Relaxed structures from a DFT study of the reaction Si-N-H* + AlMe3 → Si-N-AlMe2* + CH4 (next cycle's ligand exchange; following N-H* + SiCl4 → N-SiCl3* + HCl and then N-SiCl3* + NH3 → N-SiCl2(NH2)* + HCl and then N-SiCl2(NH2)* + NH3 → N-SiCl(NH2)2* + HCl and then N-SiCl(NH2)2* + NH3 → N-Si(NH2)3* + HCl; the grafted Si is bonded to one NH of the surface) on β-Si3N4(0001) with 6.0 NH2 and 6.0 NH per nm²

They can include metastable forms, forms that only their symmetry keeps from distorting, and reference structures, such as a clean host or a free molecule. Many lattices were held, and may come from another functional. Learned potentials proposed many of the starting structures, and made any amorphous part.

A slab (1 Al, 2 C, 55 H, 72 N and 46 Si atoms), relaxed in r2SCAN+rVV10 with the first 60 atoms held:
176
Lattice="13.1581 0 0 -6.5791 11.3953 0 0 0 27.5" pbc="T T F"
H 10.907 0.976 6
H 6.859 1.361 6
H 1.971 1.461 6
H 4.328 4.775 6
H 0.28 5.159 6
H 8.55 5.26 6
H -2.251 8.573 6
H 6.859 8.958 6
H 1.971 9.058 6
H 4.546 1.866 6.36
H -0.657 2.727 6.36
H 9.268 3.005 6.359
H -2.033 5.664 6.36
H 5.922 6.525 6.36
H 2.69 6.803 6.359
H 4.546 9.463 6.36
H -0.657 10.323 6.36
H -3.89 10.602 6.359
N 8.772 0 7.197
Si 10.487 0.212 7.197
Si 7.731 1.378 7.197
Si 1.52 2.207 7.197
N -0.203 2.392 7.197
N 4.609 2.426 7.197
N 8.752 2.779 7.197
N 2.193 3.798 7.197
Si 3.908 4.011 7.197
Si 1.152 5.177 7.197
Si 8.099 6.006 7.197
N -1.97 6.225 7.197
N 6.376 6.19 7.197
N 2.173 6.577 7.197
N -4.386 7.597 7.197
Si -2.672 7.809 7.197
Si 7.731 8.975 7.197
Si 1.52 9.804 7.197
N -0.203 9.989 7.197
N 4.609 10.023 7.197
N -4.406 10.375 7.197
N 4.386 0 8.649
N 10.985 1.02 8.649
N 1.97 1.372 8.649
N 6.782 1.406 8.649
Si 5.059 1.591 8.649
Si -1.152 2.42 8.649
Si 9.251 3.586 8.649
N -2.193 3.798 8.649
N 4.406 4.818 8.649
N 0.203 5.205 8.649
N 8.549 5.171 8.649
Si -1.52 5.39 8.649
Si 5.427 6.218 8.649
Si 2.672 7.384 8.649
N 4.386 7.597 8.649
N -2.173 8.617 8.649
N 1.97 8.969 8.649
N 6.782 9.003 8.649
Si 5.059 9.188 8.649
Si -1.152 10.017 8.649
Si -3.908 11.183 8.649
N 8.77 -0.001 10.13
Si 10.49 0.201 10.103
Si 7.738 1.389 10.103
Si 1.504 2.208 10.103
N -0.22 2.392 10.095
N 4.622 2.416 10.096
N 8.759 2.792 10.094
N 2.198 3.799 10.136
Si 3.918 3.998 10.101
Si 1.16 5.188 10.1
Si 8.087 6.003 10.103
N -1.962 6.208 10.096
N 6.36 6.191 10.094
N 2.185 6.588 10.097
N -4.385 7.593 10.129
Si -2.663 7.795 10.101
Si 7.74 8.984 10.099
Si 1.507 9.802 10.107
N -0.217 9.989 10.086
N 4.619 10.012 10.097
N -4.4 10.387 10.09
Si 5.416 6.223 11.548
Si -1.166 10.01 11.541
Si -3.91 11.202 11.545
N 4.383 0.003 11.625
N 10.982 1.003 11.555
N 1.948 1.375 11.554
N 6.798 1.425 11.561
Si 5.081 1.581 11.553
Si -1.168 2.403 11.556
Si 9.241 3.593 11.562
N 4.426 4.798 11.566
N 0.215 5.199 11.551
N 8.517 5.167 11.562
Si -1.505 5.378 11.556
Si 2.666 7.406 11.558
N 4.386 7.604 11.646
N -2.165 8.599 11.55
N 1.949 8.976 11.564
N 6.801 9.012 11.554
Si 5.079 9.192 11.56
N 10.96 3.794 11.65
N -0.162 2.405 12.937
N 4.549 2.428 12.944
N 8.75 2.715 12.944
N -2.012 6.247 12.937
N 6.413 6.267 12.948
N 2.196 6.469 12.907
N -0.166 10.048 12.907
N 4.587 10.062 12.94
N -4.388 10.329 12.929
Si 10.485 0.227 13.028
Si 7.727 1.346 13.029
Si 1.527 2.184 13.029
Si 3.875 3.995 12.995
Si 1.138 5.136 13.016
Si 8.121 6.012 13.022
Si -2.67 7.824 13.015
Si 7.747 8.971 13.006
Si 1.521 9.814 13.041
N 2.189 3.778 13.189
N -4.377 7.598 13.167
N 2.205 11.385 13.186
H 6.157 7.06 13.547
H 4.077 1.785 13.586
H 9.513 2.662 13.622
H -0.516 3.061 13.633
H -2.441 5.619 13.619
H -3.632 10.286 13.613
H -0.515 10.701 13.608
H 4.361 9.48 13.745
H 2.714 6.669 13.763
H 5.347 5.358 14.101
H 1.341 7.964 14.167
N 10.906 1.137 14.434
N 6.735 1.245 14.433
N 2.104 1.367 14.429
N 0.152 5.082 14.421
N 8.661 5.171 14.425
N -2.225 8.726 14.419
N 1.791 8.847 14.416
N 6.772 8.888 14.424
H 8.379 4.204 14.52
N 4.579 4.754 14.465
H -1.243 8.938 14.542
H 1.805 0.418 14.598
H 11.888 1.308 14.602
H 5.999 1.914 14.592
H -0.563 5.774 14.586
H 6.108 9.621 14.629
H 5.108 3.976 14.87
H 10.447 0.798 15.271
H 7.189 0.944 15.284
H 2.142 1.916 15.279
H 0.556 4.707 15.268
H 8.523 5.674 15.294
H -2.641 8.394 15.279
H 7.283 8.618 15.256
H 1.755 6.436 15.931
Si 2.574 8.549 15.922
N 2.682 6.845 16.035
N 4.172 9.182 16.046
H 4.923 8.51 16.13
Al 3.919 5.503 16.228
H 6.225 6.707 16.177
H 2.098 3.68 16.578
H 4.311 9.943 16.694
H 3.682 2.967 16.861
C 5.681 6.102 16.916
H 0.664 9.56 16.898
C 3.09 3.881 17.009
H 6.332 5.246 17.144
N 1.647 9.427 17.082
H 5.615 6.695 17.835
H 2.932 3.971 18.09
H 1.801 9.278 18.07
